Computed values

At the DFT-r2SCAN level, tetragonal BaRhSn$_3$ in I4mm shows a heat of formation of -0.65 eV per atom.
At the r²SCAN with spin–orbit coupling level, orthorhombic Fr$_3$NaBr$_4$ in Cmmm shows a spin splitting of the valence band of 0.00 meV, a valence-band spin-splitting strength α$_v$ of 0.00 eV Å, a spin splitting Δ$_{CB}$ of 0.00 meV and a linear spin-splitting coefficient of the conduction band of 0.00 eV Å.
According to r²SCAN+rVV10, Na6MoAs4 in P63mc has a m*$_{DOS}$ (electrons) of 6.6 m₀, a CB effective density of states at 300 K of 4.2e+20 cm⁻³, an energy distance from the lowest conduction band to the next of 0.00 eV, a hole eff. mass of 1.7 m₀, a hole density-of-states effective mass of 5.0 m₀ and an effective valence band density of states (300 K) of 2.8e+20 cm⁻³.
According to DFT-r2SCAN, monoclinic Mg$_2$NbPd$_8$ in C2/m has a heat of formation of -0.47 eV per atom.
According to DFT-r2SCAN, tetragonal MnRhAl$_2$ in P4/mmm has a PDOS(E$_F$) of manganese 3d orbitals per eV per atom of Mn of 0.67, a PDOS(E$_F$) of rhodium 4d orbitals per eV per atom of Rh of 0.30 and a PDOS(E$_F$) of aluminum 3p orbitals per eV per atom of Al of 0.14.
According to DFT-HSE06, K3InV2O8 in P-3m1 has a computed minimum vertical gap between the valence and conduction bands of 5.08 eV and a computed band-gap energy (incl. SOC) of 5.08 eV.
At the DFT-r2SCAN level, cubic Mg$_6$Pd$_7$Al$_{16}$ in Fm$\bar{3}$m (remark: metallic, and in good metals electrons carry most of the heat) shows a ratio of bulk modulus to shear modulus of 2.19, a speed of sound (longitudinal) of 6.19 km s⁻¹, a shear sound velocity of 3.30 km s⁻¹, an average sound velocity of 3.69 km s⁻¹, a Debye temp. of 432 K and an amorphous limit of the lattice thermal conductivity of 1.1 W/(m K).
At the r²SCAN+rVV10 level, trigonal InPuSnBr$_6$ in P$\bar{3}$1c shows a nearest-neighbour Pu–Br distance of 2.88 angstrom, a nearest-neighbour Sn–Br distance of 2.97 angstrom and a nearest-neighbour In–Br distance of 3.23 angstrom.
According to DFT-r2SCAN, orthorhombic NiRuRh in Imm2 has a hyperbolic bandwidth of 0.00 eV and an absorptive part ε$_2$ of the interband dielectric function averaged from 800 to 2500 nm of 115.
At the DFT-r2SCAN level, La2IrAl3 in R-3m shows a nearest-neighbour Ir–Al distance of 2.80 angstrom and a nearest-neighbour La–Al distance of 3.26 angstrom.
At the DFT-r2SCAN level, tetragonal Ca$_5$Au$_2$Sn in I4/mcm shows an Au 5d orbital occupancy per atom of 9.8, a DOS-weighted average of E − E$_F$ over occupied Au 5d states of -4.87 eV, a Sn 5s orbital occupancy per atom of 1.8, a DOS-weighted average of E − E$_F$ over occupied Sn 5s states of -7.09 eV, a Sn 5p orbital occupancy per atom of 4.4 and a DOS-weighted average of E − E$_F$ over occupied Sn 5p states of -1.66 eV.
At the DFT-r2SCAN level, cubic Zr$_3$ZnN in Pm$\bar{3}$m shows a heat of formation of -0.90 eV per atom.
At the DFT-r2SCAN level, orthorhombic Ba$_2$PtSn$_3$ in Pmm2 shows a K$_0$ of 43 GPa.
At the r²SCAN shifted to the HSE06 gap level, Ba2La(CO3)3F in P21/m shows a n (λ = 589 nm, E at 40° to c) of 1.59, a RI at 589 nm (along b) of 1.73 and an index of refraction at 28° to the a-axis for a wavelength of 589 nm of 1.74.
According to DFT-r2SCAN, orthorhombic BaAg$_3$Ga$_2$ in Cmcm has a mean Bader charge on barium atoms of 1.27 e, a mean Bader charge on silver atoms of -0.46 e and a mean Bader charge on gallium atoms of 0.06 e.
At the r²SCAN+rVV10 level, orthorhombic C$_5$H$_4$BrNO in Pna2$_1$ shows a volume per atom of 11.6 Å³/atom.
At the DFT-r2SCAN level, Hf4CN in I41md shows a heat of formation of -1.04 eV per atom.
According to DFT-r2SCAN, triclinic La$_5$MgIr$_3$O$_{16}$ in P$\bar{1}$ has a maximum spin moment within an atomic sphere of 0.77 μ_B.
According to r²SCAN+rVV10, monoclinic Hg$_3$PuSe$_2$Cl$_6$ in C2/m has a volume per atom of 28.2 Å³/atom.
According to DFT-r2SCAN, Ba7PdAg4 in Cm has a C$_{11}$ of 28.0 GPa, a C$_{12}$ of 15.9 GPa, a C$_{13}$ of 12.4 GPa, a C$_{22}$ of 29.5 GPa, a C$_{23}$ of 12.1 GPa and a C$_{33}$ of 27.0 GPa.
According to DFT-r2SCAN, RaLa2PtO5 in P4/mbm has an effective mass of electrons in the (001) plane of 0.67 m₀ and an electron effective mass along c of 1.5 m₀.
According to r²SCAN+rVV10, orthorhombic Rb$_5$CmO$_4$ in Pmmn has a computed band gap of 1.26 eV.
According to DFT-HSE06, tetragonal Zn$_2$RhO$_4$ in P4$_1$22 has a max abs(m) in Rh atomic spheres of 0.59 μ_B.
According to DFT-r2SCAN, tetragonal SrMg$_2$Hf$_2$O$_7$ in I4/mmm has an E$_g$ (r2SCAN, no SOC) of 4.29 eV.
At the DFT-r2SCAN level, Sc2AgSi3 in Fmmm shows a spectral position of the reflectivity minimum of 400 nm and a reflectivity at the bottom of the spectral dip of 46 %.
At the DFT-r2SCAN level, orthorhombic RhF$_4$ in Fdd2 shows an effective valence band density of states (300 K) of 5.3e+20 cm⁻³, a separation of the two highest valence bands in the VBM spin channel of 0.00 eV and a splitting between the highest spin-up and highest spin-down valence states of 0.32 eV.
According to r²SCAN shifted to the HSE06 gap, phenacite (Be$_2$SiO$_4$) has a photon energy at which the direct absorption coefficient reaches 1 μm⁻¹ of 8.21 eV, a computed optical absorption onset relative to E$_g$ of 0.32 eV, a photon energy at which the direct absorption coefficient reaches 10 μm⁻¹ of 9.39 eV, a direct absorption coefficient at 589 nm of 0.00 per μm and an ideal solar cell efficiency for a 0.5 μm thick absorber with direct absorption only of 0.0 %.
At the DFT-HSE06 level, monoclinic Li$_3$PmSc$_2$S$_6$ in C2/m (remark: 4f levels left out) shows a computed minimum vertical gap between the valence and conduction bands of 3.12 eV.
At the r²SCAN+rVV10 level, triclinic C$_{18}$H$_{16}$FNO$_2$S$_2$ in P$\bar{1}$ shows an average electron effective mass of 26.00 m₀.
According to r²SCAN+rVV10, orthorhombic ordered TlTe$_{0.5}$S$_{1.5}$ in Pnma has an E$_{hull}$ of 0.0 meV per atom, an energy of cohesion of 3.02 eV per atom, a theoretical density of 6.44 g/cm³ and a formation enthalpy with spin-orbit coupling of -0.229 eV per atom.
At the DFT-r2SCAN level, orthorhombic MnFeAl$_2$ in Cmmm (remark: metallic, and in good metals electrons carry most of the heat) shows a ratio of bulk modulus to shear modulus of 1.49, a speed of sound (longitudinal) of 6.65 km s⁻¹, a shear sound velocity of 3.96 km s⁻¹, an average sound velocity of 4.39 km s⁻¹, a Debye temp. of 550 K and an amorphous limit of the lattice thermal conductivity of 1.4 W/(m K).
At the DFT-r2SCAN level, BaMg(CO3)2 in R-3m shows an average electron effective mass of 0.92 m₀.